When Mg2Ca3B14 in #139 (NSP calculation) is calculated with r2SCAN, the theoretical density is 2.41 g/cm³, the cohesive energy is 5.40 eV/atom and the density of states at the Fermi energy is 0.12 per eV per atom. We ran r2SCAN on Cs3AuSn4 in Pmmn and found that its theoretical density is 5.06 g/cm³, its signed distance to the hull of all other phases (positive above) is -45 meV/atom and its cohesive energy is 2.72 eV/atom. When LuHTe in #187 is calculated with r2SCAN+rVV10, the theoretical density is 9.30 g/cm³ and the cohesive energy is 4.37 eV/atom. Measurements on Br (Cmce) find a density of 4.05 g/cm³ (solid, solid). We ran r2SCAN+D3 on Br in #64 and found that its theoretical density is 4.24 g/cm³ and its signed distance to the hull of all other phases (positive above) is 0 meV/atom. We ran PBE on ZnCu4Ir4Ni in #85 (NSP calculation) and found that its theoretical density is 14.42 g/cm³, its cohesive energy is 4.92 eV/atom and its density of states at the Fermi energy is 0.85 per eV per atom. When ZrCu3LiSe4 in #215 is calculated with PBE, the theoretical density is 5.00 g/cm³, the signed distance to the hull of all other phases (positive above) is 4 meV/atom and the cohesive energy is 3.94 eV/atom. When PtMgCa in #62 is calculated with r2SCAN, the theoretical density is 6.64 g/cm³, the signed distance to the hull of all other phases (positive above) is -48 meV/atom, the cohesive energy is 4.03 eV/atom and the density of states at the Fermi energy is 0.34 per eV per atom. When MnCuBaS3 in #63 is calculated with r2SCAN, the theoretical density is 4.73 g/cm³, the cohesive energy is 4.26 eV/atom and the density of states at the Fermi energy is 0.459 per eV per atom. We ran r2SCAN+D4 on CON2S2 in #15 and found that its theoretical density is 2.00 g/cm³ and its signed distance to the hull of all other phases (positive above) is 379 meV/atom. When BeB7 in #8 is calculated with r2SCAN+rVV10, the theoretical density is 2.40 g/cm³, the signed distance to the hull of all other phases (positive above) is -51 meV/atom and the cohesive energy is 6.09 eV/atom. When Pd13Mn5Ge2 in #38 is calculated with PBE, the theoretical density is 9.93 g/cm³, the cohesive energy is 4.10 eV/atom and the density of states at the Fermi energy is 0.26 per eV per atom. When BiRh2BaSb in #107 is calculated with r2SCAN, the theoretical density is 8.70 g/cm³, the cohesive energy is 4.18 eV/atom and the density of states at the Fermi energy is 0.74 per eV per atom. In experiments on ZnTiO3 (R-3), the density is 5.16 g/cm³. When ilmenite-type ZnTiO3 in R-3 is calculated with r2SCAN+rVV10, the theoretical density is 5.24 g/cm³, the signed distance to the hull of all other phases (positive above) is -4 meV/atom and the cohesive energy is 5.74 eV/atom. In experiments on NiGd (Cmcm), the density is 8705 kg/m³ (CrB type, polycrystal). We ran PBE on NiGd in #63 and found that its theoretical density is 8.70 g/cm³, its signed distance to the hull of all other phases (positive above) is -42 meV/atom, its cohesive energy is 4.63 eV/atom and its density of states at the Fermi energy is 0.77 per eV per atom. When FeTa3H8 in #221 is calculated with r2SCAN, the theoretical density is 11.59 g/cm³, the signed distance to the hull of all other phases (positive above) is 85 meV/atom, the cohesive energy is 3.98 eV/atom and the density of states at the Fermi energy is 0.28 per eV per atom. When BeWCl5 in C2/m is calculated with r2SCAN+U+rVV10, the theoretical density is 3.27 g/cm³ and the signed distance to the hull of all other phases (positive above) is 34 meV/atom. As measured, Fe2SiO4 (fayalite, Pnma) has a density of 4.34 g/cm³. When Fe2SiO4 in #11 is calculated with r2SCAN+U, the theoretical density is 4.57 g/cm³. We ran r2SCAN on Y2MgF8 in C2/m and found that its theoretical density is 4.14 g/cm³, its signed distance to the hull of all other phases (positive above) is 41 meV/atom and its cohesive energy is 5.81 eV/atom. When CoLi3O4 in #31 is calculated with r2SCAN+U, the theoretical density is 2.92 g/cm³ and the signed distance to the hull of all other phases (positive above) is 151 meV/atom. When Ac2ZnNa2S5 in #156 is calculated with r2SCAN+rVV10, the theoretical density is 4.70 g/cm³ and the cohesive energy is 4.49 eV/atom. When Zn4Pd3Rh in #229 is calculated with r2SCAN, the theoretical density is 10.35 g/cm³, the signed distance to the hull of all other phases (positive above) is -13 meV/atom, the cohesive energy is 3.54 eV/atom and the density of states at the Fermi energy is 0.24 per eV per atom. We ran r2SCAN+rVV10 on Cs2At5Cl in #11 and found that its theoretical density is 6.07 g/cm³ and its signed distance to the hull of all other phases (positive above) is 18 meV/atom. When KSiF5 in #131 is calculated with PBE, the theoretical density is 1.92 g/cm³, the signed distance to the hull of all other phases (positive above) is 58 meV/atom and the cohesive energy is 4.69 eV/atom. When YRh2B in P6222 is calculated with r2SCAN, the theoretical density is 8.23 g/cm³, the signed distance to the hull of all other phases (positive above) is 39 meV/atom, the cohesive energy is 6.07 eV/atom and the density of states at the Fermi energy is 0.50 per eV per atom.